Simulation summary

When the recoil ejection of Si from the surface of SiO2(101) (α-cristobalite) with a surface Cl density of 4.9 nm⁻² (Si atom 3.37 Å below the topmost atom, with 4 Si-O bonds to the surface, recoil along the outward surface normal, 1.63 nm² cell, 0 K) is calculated with r²SCAN, the mean Si–O anchoring bond length, pre-kick is 1.61 Å, the pre-kick Bader charge of the kicked Si is 3.24 e and the avg. Bader charge (bonded O neighbors, pre-kick) is -1.62 e.